Simulation summary

Al2 Fe1 O8 Te1 in #65 was studied in r²SCAN+U and HSE06, where its highest polar longitudinal frequency equals 875 cm-1.
Ca5SeS4 in C2/m was studied in r²SCAN, where its electronic permittivity equals 4.69, its ionic permittivity equals 6.25, its refractive index equals 2.17, its birefringence equals 0.002, its reflectance below the gap equals 0.136 and its electronic polarisability equals 31.2 Å³ per formula unit.
Within r²SCAN+U and HSE06, O4 Sn1 V1 in #109 is found to have a largest longitudinal e of 1.65 C/m², a largest longitudinal d of 7.7 pC/N, a largest shear d of 20.4 pC/N, a size of hydrostatic d of 1.2 pC/N, a largest longitudinal g of 16.1 mV m/N and a largest thickness coupling k2 of 1.3 %.
Cr1 Mn5 O8 in #12 was studied in r²SCAN+U, where its isochoric specific heat at 298 K equals 0.587 J/(g K).
Within r²SCAN+rVV10, Ag1 Sc1 Se4 Zr1 in #74 (temperature: 300 K) is found to have a lattice thermal conductivity (a) of 2.0 W/(m K), a lattice thermal conductivity (b) of 1.9 W/(m K) and a lattice thermal conductivity (c) of 1.7 W/(m K).
Cl1 H2 O2 Tm1 in #11 was studied in r²SCAN+rVV10, where its highest phonon frequency equals 3714 cm-1, its highest longitudinal phonon frequency at gamma equals 3714 cm-1, its mean phonon frequency equals 748 cm-1, its Debye temperature of the mean phonon frequency equals 1435 K, its widest phonon gap equals 2786 cm-1 and its zero point energy equals 139.2 meV/atom.
Be1 Cd1 P4 Si2 in #82 was studied in r²SCAN + spin-orbit coupling, where its undoped Seebeck coefficient (a, 900 K) equals -73 μV/K and its undoped Seebeck coefficient (c, 900 K) equals -229 μV/K.
Within r²SCAN, Cu4 Ge2 Zr3 in #189 is found to have a plasma energy of 2.1 eV, a root mean square Fermi speed of 0.27 ×10⁶ m/s, a states of both spins at Fermi level of 0.37 per eV per atom, an electron phonon coupling lambda of 0.29, a transport electron phonon coupling of 0.31 and a phonon energy below which half of the transport coupling lies of 17 meV.